Simulation summary

With r²SCAN and r²SCAN+rVV10, we obtain for MgIn$_2$Te$_2$Se$_2$ [C2] (remark: signs depend on the cell's orientation) a purely electronic Pockels coefficient r12 of 4.48 pm/V, a purely electronic Pockels coefficient r61 of 4.73 pm/V, a purely electronic Pockels coefficient r43 of -3.55 pm/V, a purely electronic Pockels coefficient r32 of -3.66 pm/V, a purely electronic Pockels coefficient r41 of 0.51 pm/V and a purely electronic Pockels coefficient r52 of 0.46 pm/V. With DFT (r2SCAN), we obtain for Cs2IrTe3O12 [C2/m] (at 300 K) a phonon frequency below which 50% of the heat is carried for a grain size of 100 nm of 84 cm-1 and a phonon frequency below which 90% of the heat is carried for a grain size of 100 nm of 266 cm-1. Calculations on HoCuSb2 [P4/nmm] with DFT (r2SCAN) yield a plasma frequency of 5.1 eV, a root mean square electron velocity on the Fermi surface of 0.87 ×10⁶ m/s, a sum of the spin-up and spin-down DOS at the Fermi energy of 0.30 per eV per atom, a λ of 0.42, an electron-phonon coupling parameter for transport of 0.47 and a phonon energy at 50% of the integrated transport EPC strength λ$_{tr}$ of 12 meV. Calculations on SrYCuTe3 [Cmcm] with r²SCAN+rVV10 (remark: has imaginary modes) yield a lowest phonon frequency ω$_{min}$ (imaginary shown as negative) of -14 cm-1, a maximum phonon frequency of 195 cm-1 and a highest Γ-point LO phonon wavenumber of 195 cm-1.